Simulation summary

We ran HSE06 on FeMn [P-6m2] (P-6m2-ordered, unlike-pair fraction 56%) (remark: doubtful: it includes the strain energy of another functional's geometry) and found that its E − E(P-3m1 ordering) is 26.99 meV per atom.